{"compound": "polar orthorhombic (Pca21) Hf₀.₅Zr₀.₅O₂ with Te on 3.12% of the cation sites", "system": "stress-free, one quasi-random Zr16Hf15TeO64 cell, uniform polarization reversal with oxygen crossing the cation planes, through Pbcm", "method": "r2SCAN", "remark": "the same calculation in r2SCAN+rVV10 missed its lab check; real films switch at far lower fields", "E_c,int from the path's maximum slope, forward direction [MV/cm]": 17.1, "intrinsic coercive field from max. dE/dP along the path, backward switching [MV/cm]": 17.7}
{"compound": "reaction of adsorbed cyclo[CCHCH(O)CHCHCH] with adsorbed O to adsorbed cyclo[CCCH(O)CHCHCH] and OH on Mo(110)", "method": "rev-vdW-DF2", "remark": "not checked against measurements", "reaction energy relative to isolated adsorbed species, without coadsorbate interactions [eV]": 1.03}
{"compound": "Os vacancy at the Si-terminated OsSi(111) surface (CsCl structure)", "system": "ideal cut, lowest-energy termination", "method": "PBEsol", "remark": "not checked against measurements; this ideal face wouldn't be stable in equilibrium", "effective formation energy for the stoichiometric composition of the bulk at 300 °C, relative to that bulk [eV]": 0.76}
{"compound": "Rb + Re system (two neutral atoms in free space)", "system": "lowest electronic state found, relative to the separate atoms", "method": "scalar-relativistic PBE0", "remark": "not checked against measurements; lacks spin-orbit coupling, which matters here", "interatomic potential energy U(r) at r = 1.1 Å [eV]": 145.7, "interatomic potential energy U(r) at r = 1.2 Å [eV]": 94.35, "interatomic potential energy U(r) at r = 1.3 Å [eV]": 62.01, "interatomic potential energy U(r) at r = 1.4 Å [eV]": 41.25, "interatomic potential energy U(r) at r = 1.5 Å [eV]": 27.41, "interatomic potential energy U(r) at r = 1.6 Å [eV]": 18.13}
{"compound": "one adsorbed Rh atom at a B-type step (triangular microfacet) of Rh(111) with an alternating Rh–Co step edge", "method": "PBEsol", "remark": "the same calculation in r2SCAN+rVV10 missed its lab check on barriers; the added element's arrangement is assumed", "activation energy for adatom hopping on the upper terrace [eV]": 0.202, "activation energy for adatom hopping along the foot of the step [eV]": 0.625, "hopping barrier for interlayer transport down the step, measured from the upper-edge site [eV]": 0.520, "additional step-edge barrier for hopping down, taken as descent saddle energy minus terrace saddle energy [eV]": 0.193, "step-down diffusion barrier via atomic exchange, relative to the upper-edge site [eV]": 0.168, "excess energy of the exchange-descent transition state over the terrace-diffusion transition state [eV]": -0.159}
{"compound": "single Hf adatom on a free-standing pristine GaS monolayer", "method": "HSE06+rVV10 on r2SCAN+rVV10 geometries", "remark": "not checked against measurements; a trap on the path costs more to leave; the highest hop lies on one face, not in the crossing", "E_b for penetration through the sheet, from the landing site [eV]": 0.04}
{"compound": "wurtzite AlN", "space_group": "P63mc", "system": "interstitial Ni, neutral, 1e20 defects/cm³", "method": "HSE06 (partly with r2SCAN force constants) + T-matrix and Boltzmann transport", "remark": "the same calculation in r2SCAN missed its lab check", "mean phonon-defect scattering rate τ⁻¹ at 2 THz from the force-constant perturbation V_K alone [ns⁻¹]": 0.11, "mean phonon-defect scattering rate τ⁻¹ at 3 THz from the force-constant perturbation V_K alone [ns⁻¹]": 0.67, "mean phonon-defect scattering rate τ⁻¹ at 4 THz from the force-constant perturbation V_K alone [ns⁻¹]": 2.6, "mean phonon-defect scattering rate τ⁻¹ at 6 THz from the force-constant perturbation V_K alone [ns⁻¹]": 21, "mean phonon-defect scattering rate τ⁻¹ at 8 THz from the force-constant perturbation V_K alone [ns⁻¹]": 93, "mean phonon-defect scattering rate τ⁻¹ at 12 THz from the force-constant perturbation V_K alone [ns⁻¹]": 160}
{"compound": "free-standing (001)-cut membrane of rutile-structured TiO₂ (P42/mnm) comprising 7 cationic layers", "system": "bare", "method": "one-shot HSE06 on r2SCAN+rVV10 orbitals and geometries", "remark": "not checked against measurements; one-shot gaps come out too wide in this compound; the k-mesh can miss a band edge", "E_ea relative to the bulk conduction-band edge (mean of both sides) [eV]": 2.59}
{"compound": "zinc-blende AlP", "space_group": "F-43m", "system": "Cr on Al's site", "method": "HSE06", "remark": "this method missed its lab check on levels", "zero-phonon line energy E_ZPL for capture of a hole by the defect with charge -1 [eV]": 1.39, "Franck–Condon relaxation energy on hole trapping by the -1 charge state [eV]": 0.22, "avg. phonon energy (h⁺ capture at q = -1) [meV]": 43, "S (Huang–Rhys, lower bound) for h⁺ capture at q = -1": 5.2, "classical energy barrier for hole capture by multiphonon emission at charge -1 [eV]": 1.52, "peak emission energy E_em for hole capture at charge -1 (if radiative) [eV]": 1.17}
{"compound": "amorphous-phase InGaZnO₄", "system": "O atom (bonded to 1 In, 1 Ga and 1 Zn; to 1 In, 1 Ga and 2 Zn without the defect; 3.20 Å from the defect) at interstitial H (charge -1; as a hydroxyl; nearest metals Ga at 2.5 Å, Ga at 2.5 Å, Zn at 2.6 Å, Zn at 3.0 Å and In at 3.3 Å)", "method": "LAK on r2SCAN geometries", "remark": "such values missed their lab check; a learned potential made the glass; it may ionize in a larger cell; metals trap two of the electrons, and in HSE06 such forms are almost never as stable as charge +1; includes a lasting rearrangement of the glass", "¹⁷O NMR quadrupolar coupling parameter C_Q [MHz]": 4.43}
{"compound": "gas-phase reaction Pt(C5Me5)2 → Pt(C5Me5) + C5Me5", "method": "a collision-limit estimate on r2SCAN-D4//PBE0-D3(BJ)", "remark": "not checked against measurements", "common logarithm of an upper bound on the high-pressure-limit rate constant in s⁻¹ at 200 °C": -11.1, "common logarithm of an upper bound on the high-pressure-limit rate constant in s⁻¹ at 300 °C": -5.4, "common logarithm of an upper bound on the high-pressure-limit rate constant in s⁻¹ at 400 °C": -1.3}
{"compound": "monoclinic yttrium aluminum nitride YAl₃N₄", "space_group": "Cm, monoclinic", "system": "Si substituting for N (SiN), an ordered alloy, on the 2a site with 4 Al neighbours at a mean 2.02 Å", "method": "r2SCAN", "remark": "this charge state isn't settled", "silicon Bader net charge at a total defect charge of +5 [e]": 1.90, "silicon Bader net charge at a total defect charge of +4 [e]": 1.82, "silicon Bader net charge at a total defect charge of +2 [e]": -0.65, "silicon Bader net charge at a total defect charge of 0 [e]": -2.18, "silicon Bader net charge at a total defect charge of -1 [e]": -2.72}
{"compound": "InSb", "space_group": "F-43m", "system": "Si on In's site at the intrinsic stacking fault on (111), charge +1", "method": "r2SCAN (VASP)", "remark": "not checked against measurements; the reference site may not be converged; uncertain by about 0.005 eV from the potential step across the fault", "dopant segregation energy at the site closest to the fault plane, taken from the side of the polar fault with the lower dopant energy, negative values meaning segregation is favored [eV]": 0.010, "dopant segregation energy at the most favorable site near the fault, taken from the side of the polar fault with the lower dopant energy, negative values meaning segregation is favored [eV]": 0.000}
{"compound": "CO on O-precovered Ir(111) (quarter monolayer, fcc hollows, 2×2 periodicity)", "system": "coverage 0.98 per nm², intact", "method": "RPBE", "shortest bond from adsorbate C to surface Ir [Å]": 1.85}
{"compound": "otherwise clean silicon (001)-2×1 surface with one germanium atom just beneath the site", "system": "reaction SiH2* → SiH* + H* (decomposition of an adsorbed fragment; the group's H moves to a surface Si atom that is two bonds from its site) bridging the two atoms of one dimer (Si and Si), 2.36 nm² cell", "method": "rev-vdW-DF2//r2SCAN+rVV10", "remark": "not checked against measurements; the path was followed in a higher electronic state", "reaction energy (ΔE_rxn) [eV]": 0.16}
{"compound": "monoclinic (P21/c) ZrO2 with N on 3.12% of the anion sites and F on 3.12% of the anion sites", "system": "stress-free, Zr32O60N2F2 cell", "method": "HSE06", "remark": "not checked against measurements", "minimum pseudocubic lattice parameter [Å]": 5.164, "median of the three pseudocubic lattice parameters [Å]": 5.198, "length of the longest pseudocubic cell edge [Å]": 5.327}
{"compound": "water-induced Si–O bond scission in aqueous Si(OSiH₃)(OH)₂-OSiH₃ (a molecular model of SiO₂)", "system": "3 further explicit waters, in pure water, an alternative to the lowest path found, associative path", "method": "DLPNO-CCSD(T)/CBS//B3LYP-D4 plus ωB97M-V/SMD solvation", "remark": "this method missed its lab check", "Gibbs free energy barrier at 25 °C (largest rise from the reactants or any preceding minimum) [kJ mol⁻¹]": 107.1}
{"compound": "interstitial O in a stack of amorphous HfO2 between TiN(001) electrodes with 5.2 more O per nm²", "system": "2.3 Å inside the electrode from interface 1, 8.6×10¹³ per cm²", "method": "HSE06", "remark": "one site in one model; the defect moves or rebonds away from this site", "net atomic charge of O from Bader analysis [e]": -1.44}
{"compound": "ligand exchange reaction [Ni(NH₃)(H₂O)₅]²⁺ + NH₃ → [Ni(NH₃)₂(H₂O)₄]²⁺ + H₂O in water", "method": "ωB97M-V/SMD//B3LYP-D4 with 12 explicit outer waters", "remark": "this method missed its lab check; the method's mean absolute error on like measurements is 1.8 log units", "log10 of the stability constant at 25 °C": 5.1, "standard reaction free energy ΔG° at 25 °C [kJ mol⁻¹]": -29.1}
{"compound": "Ru(CH₃C(CH₂)C(CH₂)CH₂)(CO)₃* on Al-terminated RuAl(100)", "method": "r2SCAN+rVV10//rev-vdW-DF2", "remark": "the same calculation in rev-vdW-DF2 missed its lab check; some starts fell apart, so it may be short-lived", "ΔE_f [Ru(s), CH₄(g), H₂O(g), H₂(g) reference] [eV]": 10.60}
{"compound": "amorphous In-Ga mixed oxide with a molar In-to-Ga ratio of 3:1", "system": "In atom (bonded to 6 O at 2.04 to 2.54 Å), defect-free, quenched sample 3", "method": "r2SCAN", "remark": "such values missed their lab check, which had only other elements; a learned potential made the glass", "¹¹⁵In quadrupolar coupling constant C_Q [MHz]": -375, "asymmetry parameter of the nuclear quadrupole interaction": 0.57}
{"compound": "an O vacancy near the interface of amorphous HfO2 on amorphous InGaZn4O7", "system": "1.0 Å into the amorphous HfO2 from interface 1, at a site bonded to 2 Hf + 1 Zn", "method": "HSE06", "remark": "one site in one model; one charge is only metastable; the defect moves or rebonds away from this site; not converged with the cell's size; a lower structure may be missing; this method missed its lab check", "defect level (+2/0) above E_V of a-InGaZn₄O₇ [eV]": 3.93, "trap depth below the conduction band of amorphous InGaZn₄O₇, +2/0 transition [eV]": -1.46, "defect level (+2/0) above E_V of a-HfO₂ [eV]": 3.66, "trap depth below the conduction band of amorphous HfO₂, +2/0 transition [eV]": 1.89}
{"compound": "surface reaction CCHCCHCH(C)O(ads) + O(ads) → CCHCCCH(C)O(ads) + OH(ads) on Ru(101̄5)", "method": "RPBE//rev-vdW-DF2", "barrier height from the separately adsorbed reactants [eV]": 1.87}
{"compound": "amorphous In-Ga oxide (In:Ga = 2:1)", "system": "O atom (bonded to 2 In and 1 Ga; 3.44 Å from the defect) at interstitial H (charge -1; as a hydroxyl; nearest metals In at 2.4 Å, In at 2.5 Å, In at 2.6 Å, Ga at 2.8 Å and In at 3.1 Å)", "method": "HSE06 on r2SCAN geometries", "remark": "such values missed their lab check; a learned potential made the glass; the structure isn't a minimum in HSE06; it may ionize in a larger cell; metals trap two of the electrons, and in HSE06 such forms are almost never as stable as charge +1", "¹⁷O NMR quadrupolar coupling parameter C_Q [MHz]": 3.17}
{"compound": "gas-phase dissociative electron attachment e⁻ + SiMe(OMe)3 → SiMe(OMe)2 + OCH3⁻", "method": "r2SCAN-D4//ωB97X-D3(BJ)", "remark": "not checked against measurements", "thermodynamic threshold (T = 0 K) [eV]": 3.51}
{"compound": "the reaction Pt(acac)* + H* → Pt* + Hacac* on Si-terminated PtSi(011) (axes b < a < c)", "system": "Hacac: acetylacetone (enol), acac: acetylacetonate", "method": "RPBE//rev-vdW-DF2", "remark": "this method puts whole depositions too far uphill", "reaction energy relative to isolated adsorbed species, without coadsorbate interactions [eV]": 0.96}
{"compound": "gas-phase dissociative ionization e⁻ + Se(NMe2)(OH) → Se(OH) + NMe2⁺ + 2 e⁻", "method": "PBE0-D3(BJ)//ωB97X-D3(BJ)", "remark": "not checked against measurements; a ground state's spin is unsure; the ion is taken intact, though it has a lower isomer", "thermodynamic threshold (T = 0 K) [eV]": 10.86}
{"compound": "amorphous-phase In₂O₃", "system": "In atom (bonded to 5 O; to 6 O without the defect; 2.47 Å from the defect) at an O vacancy holding one H (charge -1; as H on metal; the missing O was bonded to 3 In; nearest metals In at 2.1 Å, In at 2.4 Å, In at 2.5 Å, In at 3.2 Å and In at 3.6 Å)", "method": "r2SCAN", "remark": "such values missed their lab check, which had only other elements; a learned potential made the glass; it may ionize in a larger cell; metals trap two of the electrons, and in HSE06 such forms are almost never as stable as charge +1; includes a lasting rearrangement of the glass; the sign means little, as η is near 1", "¹¹⁵In quadrupolar coupling constant C_Q [MHz]": -233, "asymmetry parameter of the nuclear quadrupole interaction": 0.95}
{"compound": "amorphous Ga-Zn mixed oxide with a molar Ga-to-Zn ratio of 1:1", "system": "Zn atom (bonded to 3 O and 1 H; to 4 O without the defect; 1.75 Å from the defect) at an O vacancy holding one H (charge +1; as H on metal; the missing O was bonded to 2 Ga and 2 Zn; nearest metals Zn at 1.6 Å, Zn at 1.9 Å, Ga at 3.1 Å, Zn at 3.1 Å and Ga at 3.2 Å)", "method": "LAK on r2SCAN geometries", "remark": "such values missed their lab check; a learned potential made the glass; includes a lasting rearrangement of the glass", "⁶⁷Zn quadrupolar coupling constant C_Q [MHz]": 8.4}
{"compound": "tetragonal P42/nmc phase of ZrO₂ in which yttrium replaces 6.25% of the cations, filling consecutive cation planes normal to the polar phase's b axis one at a time, and 1.56% of the oxygen atoms are removed for charge balance", "system": "stress-free, Zr30Y2O63 cell", "method": "r2SCAN+rVV10", "ECN(Y)": 7.8, "mean interatomic distance from Y to its bonded neighbors [Å]": 2.301, "ECN(Zr)": 6.7, "mean interatomic distance from Zr to its bonded neighbors [Å]": 2.157, "ECN(O)": 3.4, "mean interatomic distance from O to its bonded neighbors [Å]": 2.165}
{"compound": "SiFI₃ adsorbed on C49 TiSi₂(021) with Si termination (a < c < b setting)", "method": "RPBE//rev-vdW-DF2", "remark": "the same calculation in rev-vdW-DF2 missed its lab check; some starts fell apart, so it may be short-lived", "surface binding energy of the adsorbate, E_b (negative if bound) [eV]": 0.29, "energy of formation from HF(g), SiH₄(g), HI(g) and H₂(g) [eV]": -2.52}
{"compound": "Si dangling bond (backed by two Ge and one Si) with As in place of the Si near the interface of HfO2/SiO2 on Si0.75Ge0.25(001) strained to Si", "system": "0.6 Å into the Si0.75Ge0.25 from interface 4, the lower (001) face of Si0.75Ge0.25 against SiO2", "method": "r2SCAN", "remark": "one site in one model; not checked against measurements", "passivation reaction energy (negative if exothermic) exchanging atoms with grey As and Si (Fermi level at mid-gap of Si0.75Ge0.25) [eV]": -1.46}